Simulation summary

Al3Ga2P3As2 (Imm2); DD-RSH-CAM; calculated energy gap 2.3 eV
AgCsSeF6 (P312); GGA-PBEsol (remark: without LO-TO splitting); ω_max(Γ) 507 1/cm
HgZnSe2 (Cm), at 4 GPa; PET-OMat-S+D3(BJ) (machine-learned potential); volume per atom 24 Å3/atom
InSc3N4 (I4/mmm), at 4.5 GPa; DD-RSH-CAM; calculated min. direct gap 1.903 eV